1. Ta(cyclo[CCHCHCHCH]) adsorbed on N-terminated ε-TaN(10-11): rev-vdW-DF2 smallest bond length between Ta of the adsorbate and N of the surface 2.03 Å, shortest tantalum-tantalum bond from adsorbate to surface 2.79 Å, smallest bond length between C of the adsorbate and Ta of the surface 2.24 Å, longest intra-adsorbate Ta-C bond length 2.46 Å, longest C-C bond length in the adsorbate 1.48 Å